Zn5S4Te (space group I-4m2), +1% biaxial strain in the (001) plane / GGA-PBEsol / a-axis lattice constant: 3.943 Å / c lattice constant: 26.98 Å / crystallographic density Dx: 4.613 g/cm3 / mean nearest-neighbour (NN) spacing: 2.369 Å / d_min(Te–first shell): 2.571 Å / longest Te–X distance (X = first-shell neighbor): 2.571 Å